Calculated properties

Within r2SCAN+rVV10//rev-vdW-DF2, H* on Rh(211) precovered with 2.2 hfac/nm² (1.78 nm² cell, hfac: hexafluoroacetylacetonate) (remark: the same calculation in rev-vdW-DF2 missed its lab check on clean surfaces; the layer rearranges into a lower form than its reference; the search may have missed a lower arrangement of the layer; the slab's lower magnetic state isn't used; the clean surface's cell may differ in width) is found to have a shift in adsorption energy vs. the clean surface (positive if weaker) of 0.13 eV.
Within optB88-vdW//rev-vdW-DF2, NbBr5 adsorbed on the Si-terminated (10-12) face of NbSi2 after preadsorption of 6.5 CH3 species per nm² (periodic surface cell of 1.53 square nanometres) (remark: the same calculation in rev-vdW-DF2 missed its lab check on clean surfaces; the surface itself rearranges; includes a transfer of charge that depends on the cell, and is probably overstated; it may split as it lands; an adsorbed state may be short-lived; may include a further rebuilding of the surface; it binds differently on the clean surface) is found to have a shift in adsorption energy vs. the clean surface (positive if weaker) of 1.48 eV.
AlH(CH3)2 adsorbed at Al/Ni-terminated NiAl(110) with 3.0 nm⁻² of pre-adsorbed Me-amd (1.64 nm² cell, Me-amd: N,N'-dimethylacetamidinate) was studied in optB88-vdW//rev-vdW-DF2 (remark: the same calculation in rev-vdW-DF2 missed its lab check on clean surfaces; the clean surface's cell may differ in width), where its shift in adsorption energy vs. the clean surface (positive if weaker) equals 0.82 eV.
Mo(C6H6)2(ads) on NH-precovered Mo(321) with a NH areal density of 10.8 × 10^14 cm⁻² (periodic surface cell of 1.67 square nanometres) was studied in RPBE//rev-vdW-DF2 (remark: the same calculation in rev-vdW-DF2 missed its lab check on clean surfaces; an adsorbed state may be short-lived; it may split as it lands; an adsorbate's ring lies on the surface, and has nearly left its metal; it binds differently on the clean surface), where its shift in adsorption energy vs. the clean surface (positive if weaker) equals 2.97 eV.
N2O(ads) on CO-precovered Ru(0001) with a CO areal density of 9.8 × 10^14 cm⁻² (periodic surface cell of 1.02 square nanometres) was studied in r2SCAN+rVV10//rev-vdW-DF2 (remark: the same calculation in rev-vdW-DF2 missed its lab check on clean surfaces; an adsorbed state may be short-lived), where its shift in adsorption energy vs. the clean surface (positive if weaker) equals 0.54 eV.
Within RPBE//rev-vdW-DF2, Pt(CH3)2(CO)2 adsorbed on Si-terminated PtSi(011) (axes b < a < c) precovered with 3.8 N(CH3)2 per nm² (1.58 nm² cell) (remark: the same calculation in rev-vdW-DF2 missed its lab check on clean surfaces; it may split as it lands) is found to have a shift in adsorption energy vs. the clean surface (positive if weaker) of 1.66 eV.
SiH3CH3 adsorbed on Si-terminated MnP-type RhSi(011) (axes b < a < c) precovered with 8.8 Cl per nm² (periodic surface cell of 1.58 square nanometres) was studied in rev-vdW-DF2 (remark: this method missed its lab check on clean surfaces; a pose with a barely broken bond is lower; an adsorbed state may be short-lived; it binds differently on the clean surface), where its shift in adsorption energy vs. the clean surface (positive if weaker) equals 0.23 eV.
Within rev-vdW-DF2, SiH3 adsorbed on Si-terminated tetragonal WSi2(112) precovered with 4.8 CH3 per nm² (1.24 nm² cell) (remark: this method missed its lab check on clean surfaces; an adsorbed state may be short-lived) is found to have a shift in adsorption energy vs. the clean surface (positive if weaker) of 0.73 eV.
Within RPBE//rev-vdW-DF2, CH3 adsorbed on Al-terminated RuAl(100) precovered with 1.9 chd per nm² (1.61 nm² cell, chd: 1,3-cyclohexadiene) (remark: the same calculation in rev-vdW-DF2 missed its lab check on clean surfaces; the clean surface's cell may differ in width) is found to have a shift in adsorption energy vs. the clean surface (positive if weaker) of 0.06 eV.
Within rev-vdW-DF2, AlH(CH3)2 adsorbed on (110)-oriented, Al/Co-terminated CoAl after prior adsorption of 6.6 CO per nm² (periodic surface cell of 0.91 square nanometres) (remark: this method missed its lab check on clean surfaces; an adsorbed state may be short-lived; it may split as it lands) is found to have a shift in adsorption energy vs. the clean surface (positive if weaker) of 0.59 eV.
CO2 adsorbed on the Ir(211) surface precovered with 9.1 × 10^14 O atoms/cm² (periodic surface cell of 1.09 square nanometres) was studied in rev-vdW-DF2 (remark: this method missed its lab check on clean surfaces; the layer has a lower arrangement that the search missed; the search may have missed a lower arrangement of the layer; it binds differently on the clean surface), where its shift in adsorption energy vs. the clean surface (positive if weaker) equals 0.37 eV.
AlH(CH3)2 on the Al-terminated (110) surface of γ-TiAl bearing 7.3 I atoms per nm² (periodic surface cell of 1.37 square nanometres) was studied in rev-vdW-DF2 (remark: this method missed its lab check on clean surfaces; the surface itself rearranges; the layer rearranges into a lower form than its reference; an adsorbed state may be short-lived; the layer has a lower arrangement that the search missed; the search may have missed a lower arrangement of the layer; may include a further rebuilding of the surface; it binds differently on the clean surface), where its shift in adsorption energy vs. the clean surface (positive if weaker) equals 0.52 eV.
Within optB88-vdW//rev-vdW-DF2, SiHCl3 on Mo3Si(110) with Si termination and an N precoverage of 11.8 per nm² (periodic surface cell of 1.35 square nanometres) (remark: the same calculation in rev-vdW-DF2 missed its lab check on clean surfaces; the surface itself rearranges; the layer rearranges into a lower form than its reference; may include a further rebuilding of the surface; it binds differently on the clean surface) is found to have a shift in adsorption energy vs. the clean surface (positive if weaker) of -0.05 eV.
AlH(CH3)2 on Al3Ti(110) with Al termination and an Cl precoverage of 10.0 per nm² (periodic surface cell of 1.4 square nanometres) was studied in RPBE//rev-vdW-DF2 (remark: the same calculation in rev-vdW-DF2 missed its lab check on clean surfaces; the surface itself rearranges; an adsorbed state may be short-lived; the layer has a lower arrangement that the search missed; may include a further rebuilding of the surface; it binds differently on the clean surface), where its shift in adsorption energy vs. the clean surface (positive if weaker) equals 0.38 eV.
SiHCl3 adsorbate on the Co/Si-terminated CoSi(100) surface carrying 1.9 C2H5C5H4 per nm² (periodic surface cell of 1.56 square nanometres) was studied in RPBE//rev-vdW-DF2 (remark: the same calculation in rev-vdW-DF2 missed its lab check on clean surfaces; it may split as it lands; a pose with a barely broken bond is lower; an adsorbed state may be short-lived; the clean surface's cell may differ in width; it binds differently on the clean surface), where its shift in adsorption energy vs. the clean surface (positive if weaker) equals 0.38 eV.
Within r2SCAN+rVV10//rev-vdW-DF2, SiH3SiH2SiH2 adsorbed on the Si-terminated (111) face of CoSi2 after preadsorption of 1.8 PF3 species per nm² (periodic surface cell of 1.12 square nanometres) (remark: the same calculation in rev-vdW-DF2 missed its lab check on clean surfaces; a pose with a barely broken bond is lower; an adsorbed state may be short-lived) is found to have a shift in adsorption energy vs. the clean surface (positive if weaker) of -0.06 eV.
CH3 adsorbed on Al-terminated θ-CuAl2(001) precovered with 2.2 hfac per nm² (1.83 nm² cell, hfac: hexafluoroacetylacetonate) was studied in r2SCAN+rVV10//rev-vdW-DF2 (remark: the same calculation in rev-vdW-DF2 missed its lab check on clean surfaces; the surface itself rearranges; the layer rearranges into a lower form than its reference; the search may have missed a lower arrangement of the layer; the clean surface's cell may differ in width), where its shift in adsorption energy vs. the clean surface (positive if weaker) equals 0.05 eV.
Within RPBE//rev-vdW-DF2, SiHCl2 on Si-terminated tetragonal MoSi2(112) in the presence of preadsorbed chlorine (8.1 × 10¹⁴ atoms/cm²) (periodic surface cell of 1.24 square nanometres) (remark: the same calculation in rev-vdW-DF2 missed its lab check on clean surfaces; the surface itself rearranges; the layer rearranges into a lower form than its reference; an adsorbed state may be short-lived; the layer has a lower arrangement that the search missed; may include a further rebuilding of the surface) is found to have a shift in adsorption energy vs. the clean surface (positive if weaker) of 2.49 eV.
Ni(PF3)4 adsorbed on Ni/Si-terminated NiSi(111) precovered with 7.8 Ni per nm² (1.54 nm² cell) was studied in r2SCAN+rVV10//rev-vdW-DF2 (remark: the same calculation in rev-vdW-DF2 missed its lab check on clean surfaces; an adsorbed state may be short-lived; it binds differently on the clean surface), where its shift in adsorption energy vs. the clean surface (positive if weaker) equals -0.41 eV.
Within optB88-vdW//rev-vdW-DF2, Al(CH3)3 on Al3Ta(110) with Al termination and an I precoverage of 5.7 per nm² (periodic surface cell of 1.4 square nanometres) (remark: the same calculation in rev-vdW-DF2 missed its lab check on clean surfaces; the layer rearranges into a higher form than its reference, and a lower one may exist; it may split as it lands; an adsorbed state may be short-lived; it binds differently on the clean surface) is found to have a shift in adsorption energy vs. the clean surface (positive if weaker) of 0.34 eV.
SiCl4 adsorbed on Ni-terminated δ-Ni2Si(100) (axes b < a < c) precovered with 15.3 Si per nm² (periodic surface cell of 1.05 square nanometres) was studied in RPBE//rev-vdW-DF2 (remark: the same calculation in rev-vdW-DF2 missed its lab check on clean surfaces; it binds differently on the clean surface), where its shift in adsorption energy vs. the clean surface (positive if weaker) equals 0.19 eV.
SiH3SiHSiH3 adsorbed on Ru/Si-terminated CsCl-type RuSi(110) precovered with 3.1 PF3 per nm² (periodic surface cell of 0.97 square nanometres) was studied in RPBE//rev-vdW-DF2 (remark: the same calculation in rev-vdW-DF2 missed its lab check on clean surfaces; an adsorbate has partly split; an adsorbed state may be short-lived; a bond is so stretched that an adsorbate may be little more than its pieces), where its shift in adsorption energy vs. the clean surface (positive if weaker) equals 1.55 eV.
Within RPBE//rev-vdW-DF2, SiH3SiH2SiH2 adsorbed on the Si-terminated (10-12) face of TaSi2 after preadsorption of 7.9 CH3O species per nm² (periodic surface cell of 1.53 square nanometres) (remark: the same calculation in rev-vdW-DF2 missed its lab check on clean surfaces; the surface itself rearranges; the layer rearranges into a lower form than its reference; an adsorbed state may be short-lived; the layer has a lower arrangement that the search missed; the search may have missed a lower arrangement of the layer; may include a further rebuilding of the surface) is found to have a shift in adsorption energy vs. the clean surface (positive if weaker) of 1.50 eV.